Task: estimate the SevenNet-l3i5+D3(BJ) (machine-learned potential) result for a neutral sulfur vacancy (next to 2 Bi) in BiSb3S3Te3 (Cm, monoclinic) (30-atom cell, from the pure elements).
Answer: formation enthalpy 0.94 eV

Q: What does r2SCAN give for a neutral tellurium vacancy (next to 2 Pd, 1 Pt and 1 Te) in PtPdTe4 (P21/c, monoclinic) (24-atom cell, from the pure elements) (remark: doubtful)?
A: The formation enthalpy is 1.40 eV.

Task: estimate the BLYP result for a neutral native germanium interstitial in GeSi4 (Cm, monoclinic) (30-atom cell, Si-rich) (remark: doubtful: it includes the strain energy of another functional's geometry).
Answer: formation enthalpy 4.44 eV

Q: What does PBE+D3(BJ) give for a neutral sulfur vacancy (next to 3 Nb) in NbMoS4 (P-6m2, hexagonal) (24-atom cell, from the pure elements)?
A: The formation enthalpy is 2.80 eV.

Task: estimate the r2SCAN result for a neutral oxygen vacancy (next to 1 Ga and 3 In) in AlIn2GaO6 (P-6m2, hexagonal) (40-atom cell, from the pure elements) (remark: doubtful: it includes the strain energy of another functional's geometry).
Answer: formation enthalpy 4.85 eV

Q: What does PBEsol give for a neutral hafnium vacancy in ZrSi2-type HfGe2 (30-atom cell, Hf-rich)?
A: The formation enthalpy is 2.44 eV.

Q: What does SevenNet-0 (machine-learned potential) give for a neutral Ge-on-Si antisite in GeSiO4 (P21) (24-atom cell, from the pure elements)?
A: The formation enthalpy is 3.59 eV.

Q: What does revPBE give for a neutral H vacancy (site 1 of 2) in LiH2N (C2) (32-atom cell, from the pure elements)?
A: The formation enthalpy is 2.29 eV.

Q: What does PBE+D4 give for a neutral tellurium-on-selenium antisite (site 1 of 2) in Zn4Se2STe (Pm, monoclinic) (32-atom cell, from the pure elements) (remark: doubtful: it includes the strain energy of another functional's geometry)?
A: The formation enthalpy is 0.68 eV.

Q: What does r2SCAN give for a neutral niobium vacancy (site 1 of 2) in TaNbN2 (Cm, monoclinic) (24-atom cell, from the pure elements)?
A: The formation enthalpy is 3.52 eV.

Task: estimate the PBEsol result for a neutral indium vacancy in CuInGeSe4 (I-4, tetragonal) (35-atom cell, from the pure elements) (remark: doubtful).
Answer: formation enthalpy 3.14 eV

Q: What does MACE-MPA-0 (machine-learned potential) give for a neutral antimony vacancy in NaTlSb2Te4 (P-1, triclinic) (32-atom cell, from the pure elements)?
A: The formation enthalpy is 1.35 eV.

Task: estimate the PBEsol result for a neutral oxygen vacancy (site 2 of 3) in orthorhombic tridymite (SiO2) (C2221, orthorhombic) (36-atom cell, O-rich) (remark: doubtful).
Answer: formation enthalpy 4.96 eV

Task: estimate the SevenNet-l3i5 (machine-learned potential) result for a neutral In-on-As antisite (site 1 of 4) in In5As4Sb (Cm) (30-atom cell, from the pure elements).
Answer: formation enthalpy 1.36 eV

Q: What does LDA give for a neutral niobium-on-tungsten antisite (site 1 of 3) in NbW3Se8 (Pmm2, orthorhombic) (24-atom cell, from the pure elements) (remark: doubtful: it includes the strain energy of another functional's geometry)?
A: The formation enthalpy is -0.90 eV.

Q: What does WC give for a neutral Ge interstitial in Si2GeN4 (P1) (28-atom cell, from the pure elements) (remark: doubtful: it includes the strain energy of another functional's geometry)?
A: The formation enthalpy is 4.17 eV.